the aqueous conversion of [Co(NH2OH)2(H2O)4]²⁺ (octahedral, quartet, ligand bound by 1 O on N and 1 amine N, protonated at O on N and amine N) to [Co(NH2OH)2(H2O)3]²⁺ (trigonal bipyramidal, quartet, ligand bound by 2 O on N, protonated at amine N ×2) (balanced by liquid water; ligand, in any protonation state: hydroxylamine) was studied in PBE0-D3(BJ)/SMD//B3LYP-D4 with no outer waters (remark: not checked against measurements), where its standard Gibbs energy difference (products − reactants) at 25 °C equals 20.7 kJ/mol. the aqueous conversion of [Cu(C2H2N3)(H2O)5]⁺ (octahedral, doublet, ligand bound by 1 ring N) to [Cu(C2H3N3)(OH)(H2O)2]⁺ (square planar, doublet, ligand bound by 1 ring N, protonated at ring N) (balanced by liquid water; ligand, in any protonation state: 1,2,4-triazole) was studied in LC-ωPBE-D3(BJ)/SMD//B3LYP-D4 with no outer waters (remark: not checked against measurements), where its standard Gibbs energy difference (products − reactants) at 25 °C equals -7.9 kJ/mol. the aqueous conversion of [SiF4(OH)]⁻ (trigonal bipyramidal, singlet) to [SiF4(OH)(H2O)]⁻ (octahedral, singlet) (liquid water as the balancing species) was studied in ωB97M-V/SMD//B3LYP-D4 with no outer waters (remark: not checked against measurements), where its standard Gibbs energy difference (products − reactants) at 25 °C equals 28.2 kJ/mol. Within PBE0-D3(BJ)/SMD//B3LYP-D4 with no outer waters, the aqueous conversion of [Sn(SO4)(H2O)3] (distorted seesaw, singlet, ligand bound by 1 sulfuryl O) to [Sn(SO4)(H2O)2] (trigonal pyramidal, singlet, ligand bound by 1 sulfuryl O) (balanced by liquid water; ligand, in any protonation state: sulfate) (remark: not checked against measurements) is found to have a standard Gibbs energy difference (products − reactants) at 25 °C of -0.1 kJ/mol.